Calculated properties

Ca on C's site in 4H-SiC [P63mc] (4H polytype, hexagonal (h) C site, charge +2, Ca relaxed off the site) was studied in r2SCAN (remark: rough, as its electronic state depends on the k-points), where its Ca displacement from the ideal lattice site equals 0.97 Å.